DFT results

Within r2SCAN+U shifted to the HSE06 gap, the sodium manganese fluoride Na6MnF8 (Fm-3m) is found to have an onset of direct absorption at 10 per μm of 8.64 eV, a direct absorption at 589 nm of 0.00 per μm and an efficiency of an ideal solar cell 0.5 μm thick by direct absorption of 0.0 %. Cs2PoCl6 (Fm-3m) was studied in r2SCAN+rVV10 shifted to the HSE06 gap, where its onset of direct absorption at 10 per μm equals 4.34 eV, its direct absorption at 589 nm equals 0.00 per μm and its efficiency of an ideal solar cell 0.5 μm thick by direct absorption equals 0.0 %. Ba2CrUO6 (Fm-3m) was studied in r2SCAN+U shifted to the HSE06 gap, where its onset of direct absorption at 10 per μm equals 4.75 eV, its direct absorption at 589 nm equals 0.00 per μm and its efficiency of an ideal solar cell 0.5 μm thick by direct absorption equals 0.0 %. vacancy-ordered double perovskite Cs2HfI6 was studied in r2SCAN+rVV10 shifted to the HSE06 gap, where its onset of direct absorption at 10 per μm equals 3.38 eV, its direct absorption at 589 nm equals 0.00 per μm and its efficiency of an ideal solar cell 0.5 μm thick by direct absorption equals 3.0 %. Rb3Tm2Cu4Br13 (Pn-3) was studied in r2SCAN+rVV10 shifted to the HSE06 gap, where its onset of direct absorption at 10 per μm equals 4.07 eV, its direct absorption at 589 nm equals 0.00 per μm and its efficiency of an ideal solar cell 0.5 μm thick by direct absorption equals 0.3 %. Within r2SCAN+U shifted to the HSE06 gap, ordered spinel Li2MgMn3O8 is found to have an onset of direct absorption at 10 per μm of 4.38 eV, a direct absorption at 589 nm of 0.00 per μm and an efficiency of an ideal solar cell 0.5 μm thick by direct absorption of 0.0 %. K2NiFe(CN)6 (Fm-3m) was studied in r2SCAN shifted to the HSE06 gap, where its onset of direct absorption at 10 per μm equals 7.15 eV, its direct absorption at 589 nm equals 0.00 per μm and its efficiency of an ideal solar cell 0.5 μm thick by direct absorption equals 0.0 %. NaPtO(SO4) (C2/c) was studied in r2SCAN shifted to the HSE06 gap, where its onset of direct absorption at 10 per μm equals 1.49 eV and its efficiency of an ideal solar cell 0.5 μm thick by direct absorption equals 32.1 %. the cesium molybdenum fluoride Cs3MoF6 (Fm-3m) was studied in r2SCAN+U shifted to the HSE06 gap, where its onset of direct absorption at 10 per μm equals 8.25 eV, its direct absorption at 589 nm equals 0.00 per μm and its efficiency of an ideal solar cell 0.5 μm thick by direct absorption equals 0.0 %. the strontium zirconium fluoride SrZrF6 (Fm-3m) was studied in r2SCAN shifted to the HSE06 gap, where its onset of direct absorption at 10 per μm equals 9.78 eV, its direct absorption at 589 nm equals 0.00 per μm and its efficiency of an ideal solar cell 0.5 μm thick by direct absorption equals 0.0 %. rock-salt TlCl (Fm-3m) was studied in r2SCAN+rVV10 shifted to the HSE06 gap, where its onset of direct absorption at 10 per μm equals 4.04 eV, its direct absorption at 589 nm equals 0.00 per μm and its efficiency of an ideal solar cell 0.5 μm thick by direct absorption equals 4.0 %. Within r2SCAN shifted to the HSE06 gap, cubic spinel ZnIn2O4 is found to have an onset of direct absorption at 10 per μm of 3.97 eV, a direct absorption at 589 nm of 0.00 per μm and an efficiency of an ideal solar cell 0.5 μm thick by direct absorption of 1.9 %.